ordered Al0.75Ga0.25N (P-43m) was studied in CHGNet 0.3.0 (machine-learned potential), where its GaN–AlN mixing energy (F-43m endmembers as reference) equals -13.06 meV atom⁻¹.

ordered Al0.25Ga0.75N (P-43m) was studied in DFT-PBE (remark: doubtful: it includes the strain energy of another functional's geometry), where its GaN–AlN mixing energy (F-43m endmembers as reference) equals 1.774 meV atom⁻¹.

CuAu-ordered Al0.5Ga0.5N was studied in WC (remark: doubtful: it includes the strain energy of another functional's geometry), where its GaN–AlN mixing energy (F-43m endmembers as reference) equals 0.731 meV atom⁻¹.